At the r2SCAN level, MnAu3Ga (space group P2_1/m, no. 11) shows a calculated density of 14.27 g/cm³, a mean NN distance of 2.754 angstrom, a unit-cell parameter a of 4.830 angstrom, a lattice parameter b of 4.774 angstrom, a c of 7.601 angstrom and an interaxial angle β in the conventional cell of 108.1 degrees. At the HSE06 level, AgInTeSe (space group C2, no. 5) shows a computed VBM–CBM gap of 0.99 eV.